Simulation summary

[DFT (PBEsol)] CuGeNS (P63mc): DOS near E_F (about ±0.2 eV) = 0.185 states/eV per atom
[DFT (PBEsol)] V₃TaCN (Cm) (remark: doubtful: the cells may differ in a second way, such as a distortion that only some of them made, so their differences needn't come from the stated change): DOS near E_F (about ±0.2 eV) = 0.532 states/eV per atom, directionally averaged bare plasma frequency = 3.824 eV, directionally averaged resistivity–mean free path product = 12.44 10⁻¹⁶ Ω m²
[MS2] Pd₃Si₂ (R-3m), -1.2% (0001) biaxial strain: DOS near E_F (about ±0.2 eV) = 0.457 states/eV per atom
[HSE06+D3(BJ)] ZrSeTe (P6₃mc): DOS near E_F (about ±0.2 eV) = 0.130 states/eV per atom
[DFT-LDA] CaLaZn4 (F-43m): DOS near E_F (about ±0.2 eV) = 0.505 states/eV per atom
[DFT (PBEsol)] InFe₂Nb (Fm-3m), +2% equibiaxial strain in (110), other strain components zero: DOS near E_F (about ±0.2 eV) = 0.359 states/eV per atom, average Fermi velocity = 1.611 10⁵ m/s, ΔE vs. the undeformed cell = 16.12 meV/atom, average in-plane normal stress (+ tensile, − compressive) = 8.815 GPa
[SG4] MoZr₅ (C2/m), +1.2% (001) biaxial strain: DOS near E_F (about ±0.2 eV) = 1.370 states/eV per atom
[MN12-SX] PdYP (P6₃/mmc), with the lattice vectors of LaPdP: DOS near E_F (about ±0.2 eV) = 0.238 states/eV per atom
[LDA (VWN)] Al₄CuRu₃ (P4/mmm): DOS near E_F (about ±0.2 eV) = 0.355 states/eV per atom
[r2SCAN meta-GGA] InPtPdTi (F-43m): DOS near E_F (about ±0.2 eV) = 0.762 states/eV per atom, average Fermi velocity = 3.369 10⁵ m/s, directionally averaged bare plasma frequency = 3.892 eV, directionally averaged resistivity–mean free path product = 12.08 10⁻¹⁶ Ω m²
[DFT (PBEsol)] CuIn (P6₃/mmc), at 5 GPa: DOS near E_F (about ±0.2 eV) = 0.428 states/eV per atom, average Fermi velocity = 10.40 10⁵ m/s
[r2SCAN meta-GGA] Ga₃AlN₃Sb (Cm): DOS near E_F (about ±0.2 eV) = 0.165 states/eV per atom
[HSE06 hybrid DFT] Sn3Pb2Si3 (P3m1), on the lattice of Sn3Ge2Si3: DOS near E_F (about ±0.2 eV) = 0.071 states/eV per atom
[DFT-LDA] MgPt2Ga (P4/mmm): DOS near E_F (about ±0.2 eV) = 0.221 states/eV per atom
[WC] B35 iron germanide, -2.4% uniaxial strain parallel to [1-100]: DOS near E_F (about ±0.2 eV) = 0.791 states/eV per atom, spin polarization near the Fermi level = -48.76 %, highest spin moment of any atom = 1.583 Bohr magnetons [expt.: unstrained FeGe (hexagonal, P6/mmm): ordered moment 1.7 μB (for Fe, neutron diffraction)]
[SOGGA] AuBa₂ (P-3m1): DOS near E_F (about ±0.2 eV) = 0.779 states/eV per atom, average Fermi velocity = 4.419 10⁵ m/s